| compound | case | method | remark | result |
|---|---|---|---|---|
| bare a-InGaZnO4 surface | surface Ga atom (bonded to 3 O, and to C of the adsorbate; 2.4 Å below the adsorbate-free surface's top heavy atom) beside reacted GaEt3 (split into C4H10Ga (on O) and C2H5 (on Ga)), coverage = 0.86/nm2 | PBEsol ΔSCF on r2SCAN+rVV10 geometries | its lab check passed, but had no case like this; one small patch, and a learned potential made the glass; its calibration, in a metal, may not carry over; other products may be lower | Ga 2p3/2 core ionization energy (relative to the vacuum level of the surface with no adsorbate, calibrated using one experimental peak) 1122.54 eV |
| GaN(0001) with a 3:4 ratio of adsorbed Cl to top-layer Ga | - | HSE06 ΔSCF on r2SCAN+rVV10 geometries | its lab check passed, but had no case like this; the slab has an unscreened polarization field; its calibration, in a metal, may not carry over | interior Ga 2p3/2 BE (depth ≈ 6 Å, vs. E_vac, one-point calibration to experiment) 1123.59 eV |